Within ωB97M-V//ωB97X-D3(BJ), the gas-phase reaction RuO4 + SiCl(OSiH3)3 → RuO3(OSi(OSiH3)3)Cl (second reactant: a molecular model of a chloride; surface modeled: silica) (remark: not checked against measurements; a species has a lower, rearranged form) is found to have a Δ<sub>r</sub>H(298 K) of 77.7 kJ/mol, a Gibbs free energy of reaction at 100 °C and 1 bar of 140.2 kJ/mol, a Gibbs free energy of reaction at 200 °C and 1 bar of 157.5 kJ/mol, a Gibbs free energy of reaction at 300 °C and 1 bar of 174.8 kJ/mol and a Gibbs free energy of reaction at 400 °C and 1 bar of 191.9 kJ/mol.

Within r2SCAN-D4//ωB97X-D3(BJ), the protonolysis reaction GeCl<sub>4</sub>(g) + HCOOH(g) → GeCl<sub>3</sub>OCHO(g) + HCl(g) is found to have a Δ<sub>r</sub>H(298 K) of 32.1 kJ/mol.

Within RPBE//PBE0-D3(BJ), the gas-phase reaction AlH2(CH2CHCH2) → AlH2 + CH2CHCH2 (remark: not checked against measurements) is found to have a Δ<sub>r</sub>H(298 K) of 249.2 kJ/mol.

the gas-phase reaction Co(Me-amd)2 → Co + CH3NC(CH3)N(CH3)N(CH3)C(CH3)NCH3 (Me-amd: N,N'-dimethylacetamidinate) was studied in ωB97M-V//PBE0-D3(BJ) (remark: not checked against measurements; a ground state's spin is unsure), where its Δ<sub>r</sub>H(298 K) equals 419.1 kJ/mol.

the gas-phase reaction MoOBr3 → MoOBr2 + Br was studied in r2SCAN-D4//PBE0-D3(BJ) (remark: not checked against measurements), where its Δ<sub>r</sub>H(298 K) equals 291.4 kJ/mol.

the silyl-transfer reaction AlCl₃ + Si₂H₆ → Al(SiH₃)Cl₂ + SiH₃Cl in the gas phase was studied in CCSD(T)//ωB97X-D3(BJ) (remark: not checked against measurements), where its Δ<sub>r</sub>H(298 K) equals 54.1 kJ/mol.

Within CCSD(T)//PBE0-D3(BJ), the gas-phase reaction CoO → Co + O (remark: not checked against measurements; a large T1 diagnostic; the program warned about an electronic state) is found to have a Δ<sub>r</sub>H(298 K) of 376.3 kJ/mol.

Within r2SCAN-D4//PBE0-D3(BJ), the gas-phase reaction Sc(acac)3 → Sc(acac)2 + acac (acac: acetylacetonate) (remark: not checked against measurements) is found to have a Δ<sub>r</sub>H(298 K) of 422.5 kJ/mol.

the gas-phase silylation Pt(CH3)2(cod) + Si2H6 → Pt(SiH3)(CH3)(cod) + SiH3CH3 (cod: 1,5-cyclooctadiene) was studied in r2SCAN-D4//ωB97X-D3(BJ) (remark: not checked against measurements), where its Δ<sub>r</sub>H(298 K) equals -85.7 kJ/mol.

Within PW6B95-D3(BJ)//ωB97X-D3(BJ), the abstraction Ga(C<sub>2</sub>H<sub>5</sub>)<sub>3</sub>(g) + H(g) → Ga(CH<sub>3</sub>CH)(C<sub>2</sub>H<sub>5</sub>)<sub>2</sub>(g) + H<sub>2</sub>(g) is found to have a Δ<sub>r</sub>H(298 K) of -44.2 kJ/mol.

the gas-phase reaction In(NEt2) → In(NHEt) + C2H4 was studied in ωB97M(2)//PBE0-D3(BJ) (remark: not checked against measurements), where its ΔH<sub>rxn</sub> at 298 K equals 84.6 kJ/mol.

the gas-phase reaction SeH(OH) → Se + H2O was studied in ωB97M-V//PBE0-D3(BJ) in PySCF (remark: not checked against measurements), where its ΔH<sub>rxn</sub> at 298 K equals 80.8 kJ/mol.

the gas-phase reaction SnMe3(NHiPr) → SnMe3(NH2) + propene was studied in ωB97M(2)//PBE0-D3(BJ) (remark: not checked against measurements), where its ΔH<sub>rxn</sub> at 298 K equals 67.7 kJ/mol.

the gas-phase reaction Zn(OiPr)2 → Zn(OH)(OiPr) + propene was studied in PBE0-D3(BJ) (remark: not checked against measurements), where its ΔH<sub>rxn</sub> at 298 K equals 66.4 kJ/mol and its reaction entropy change at 298 K, 1 bar equals 191 J/(mol K).

the gas-phase reaction Ta((CH3)3CN)(N(CH3)2)3 → Ta(N(CH3)2)3 + (CH3)3CN was studied in rev-vdW-DF2//PBE0-D3(BJ) (remark: not checked against measurements; a species has a lower, rearranged form), where its Δ<sub>r</sub>H(298 K) equals 587.0 kJ/mol.

the gas-phase reaction AlH2(NHtBu) → AlH2(NH2) + Me2C=CH2 was studied in r2SCAN-D4//PBE0-D3(BJ) (remark: not checked against measurements), where its ΔH<sub>rxn</sub> at 298 K equals 58.6 kJ/mol.

the gas-phase reaction Al(C2H5)2(dmap) → Al(CH3NCH2CH(CH3)O)(C2H5)2 + CH3 (dmap: 1-dimethylamino-2-propoxide) was studied in CCSD(T)//PBE0-D3(BJ) (remark: not checked against measurements), where its Δ<sub>r</sub>H(298 K) equals 329.6 kJ/mol.

the vapor-phase ligand metathesis of Zn(CH<sub>3</sub>)<sub>2</sub> with SiH<sub>2</sub>Cl<sub>2</sub> giving Zn(CH<sub>3</sub>)Cl and SiH<sub>2</sub>ClCH<sub>3</sub> was studied in r2SCAN-D4//ωB97X-D3(BJ) (remark: not checked against measurements), where its Δ<sub>r</sub>H(298 K) equals -70.1 kJ/mol.

the protonolysis reaction BF<sub>3</sub>(g) + HCl(g) → BClF<sub>2</sub>(g) + HF(g) was studied in PW6B95-D3(BJ)//ωB97X-D3(BJ), where its Δ<sub>r</sub>H(298 K) equals 66.8 kJ/mol.

the vapor-phase ligand metathesis of NbBr<sub>5</sub> with Al(C<sub>2</sub>H<sub>5</sub>)<sub>3</sub> giving Nb(C<sub>2</sub>H<sub>5</sub>)Br<sub>4</sub> and Al(C<sub>2</sub>H<sub>5</sub>)<sub>2</sub>Br was studied in ωB97M-V//ωB97X-D3(BJ) (remark: not checked against measurements), where its Δ<sub>r</sub>H(298 K) equals -75.9 kJ/mol, its Gibbs free energy of reaction at 100 °C and 1 bar equals -79.2 kJ/mol, its Gibbs free energy of reaction at 200 °C and 1 bar equals -80.5 kJ/mol, its Gibbs free energy of reaction at 300 °C and 1 bar equals -81.8 kJ/mol and its Gibbs free energy of reaction at 400 °C and 1 bar equals -83.1 kJ/mol.

Within r2SCAN-D4//PBE0-D3(BJ), the gas-phase reaction B(iBu)3 → BH(iBu)2 + Me2C=CH2 (remark: not checked against measurements) is found to have a ΔH<sub>rxn</sub> at 298 K of 113.9 kJ/mol.

Within CCSD(T)//PBE0-D3(BJ), the gas-phase reaction Pd(acac)2 + H2 → PdH(acac) + Hacac (acac: acetylacetonato) (remark: not checked against measurements) is found to have a ΔH<sub>rxn</sub> at 298 K of 151.5 kJ/mol.

the gas-phase reaction Mo(OEt)4 → MoH(OEt)3 + MeCHO was studied in r2SCAN-D4//PBE0-D3(BJ) (remark: not checked against measurements), where its ΔH<sub>rxn</sub> at 298 K equals 127.5 kJ/mol.

Within ωB97M-V//ωB97X-D3(BJ), the protonolysis reaction RhCl(CO)<sub>2</sub>(g) + H<sub>2</sub>O<sub>2</sub>(g) → Rh(OOH)(CO)<sub>2</sub>(g) + HCl(g) (remark: this method missed its lab check on transition metals' reaction enthalpies) is found to have a Δ<sub>r</sub>H(298 K) of 17.2 kJ/mol, a Gibbs free energy of reaction at 100 °C and 1 bar of 27.5 kJ/mol, a Gibbs free energy of reaction at 200 °C and 1 bar of 29.9 kJ/mol, a Gibbs free energy of reaction at 300 °C and 1 bar of 32.3 kJ/mol and a Gibbs free energy of reaction at 400 °C and 1 bar of 34.4 kJ/mol.

the gas-phase reaction Al(CH3CH(CH2)CH3)2(MeCp) → Al(CH3CH(CH2)CH3)2 + MeCp was studied in CCSD(T)//PBE0-D3(BJ) (remark: not checked against measurements), where its Δ<sub>r</sub>H(298 K) equals 333.4 kJ/mol.

Within ωB97M-V//ωB97X-D3(BJ), the gas-phase reaction HCl + Si(OH)(OSiH3)3 → H2O + SiCl(OSiH3)3 (second reactant: a molecular model of a lone silanol; surface modeled: silica) (remark: not checked against measurements) is found to have a Δ<sub>r</sub>H(298 K) of 13.7 kJ/mol, a Gibbs free energy of reaction at 100 °C and 1 bar of 11.2 kJ/mol, a Gibbs free energy of reaction at 200 °C and 1 bar of 10.9 kJ/mol, a Gibbs free energy of reaction at 300 °C and 1 bar of 10.8 kJ/mol and a Gibbs free energy of reaction at 400 °C and 1 bar of 10.7 kJ/mol.

Within PW6B95-D3(BJ)//ωB97X-D3(BJ), the gas-phase reaction Mo(cyclo[CH2CHCHCHCHCHCH])(CO)2 + Si(NH2)4 → MoH(cyclo[CH2CHCHCHCHCHCH])(NHSi(NH2)3)(CO)2 (second reactant: a molecular model of an amino group; surface modeled: silicon nitride) (remark: not checked against measurements) is found to have a Δ<sub>r</sub>H(298 K) of -25.0 kJ/mol.

the gas-phase reaction CH3CH2SH + Si(OH)3(Si(OH)3) → SiH(OH)3 + Si(OH)3(SCH2CH3) (second reactant: a molecular model of an oxygen vacancy, which is an Si-Si bond; surface modeled: silica) was studied in PW6B95-D3(BJ)//ωB97X-D3(BJ) (remark: not checked against measurements), where its Δ<sub>r</sub>H(298 K) equals -79.0 kJ/mol.

the gas-phase reaction SiH3(vinyl) → SiH4 + C2H2 was studied in r2SCAN-D4//PBE0-D3(BJ) (remark: not checked against measurements), where its ΔH<sub>rxn</sub> at 298 K equals 184.6 kJ/mol.

Within ωB97M-V//PBE0-D3(BJ), the gas-phase reaction BH2F → BF + H2 (remark: not checked against measurements) is found to have a Δ<sub>r</sub>H(298 K) of 203.4 kJ/mol.

Within r2SCAN-D4//ωB97X-D3(BJ) (ωB97X-V for some structures), the gas-phase oxidative addition Ru(cymene) + HCl → RuH(cymene)Cl (cymene: p-cymene) (remark: the same calculation in ωB97M-V missed its lab check on transition metals' reaction enthalpies) is found to have a Δ<sub>r</sub>H(298 K) of -271.7 kJ/mol.

the gas-phase reaction SiI3CH2CHCH2 → CH2CHCH2I + SiI2 was studied in CCSD(T)//PBE0-D3(BJ) (remark: not checked against measurements), where its Δ<sub>r</sub>H(298 K) equals 261.5 kJ/mol.